Calculated properties

When CsK2F3 in P-3m1, no. 164 is calculated with HSE06, the calculated E_g^dir is 7.908 eV.
We ran r2SCAN on Na2HgBr2I2 in P1, no. 1 and found that its hole effective mass (harmonic mean over directions) is 1.249 mₑ.